When an O vacancy holding one H (charge 0; as H on metal; the missing O was bonded to 1 In, 1 Ga and 1 Zn; nearest metals In at 2.1 Å, Zn at 2.1 Å, Ga at 3.0 Å, Ga at 3.5 Å and Zn at 3.7 Å) in amorphous InGaZnO4 of low density (4.75 g/cm³) is calculated with r2SCAN meta-GGA (remark: not checked against measurements; a learned potential made the glass; this form is never the stable one in HSE06), the standard deviation of the whole ESR pattern from In, Ga and H hyperfine splittings is 728.4 mT, the standard deviation of the whole ESR pattern from In, Ga and H hyperfine splittings (without the nucleus that adds most) is 7.8 mT and the participation ratio of the spin (as a share of a cell of about 170 atoms) is 0.017.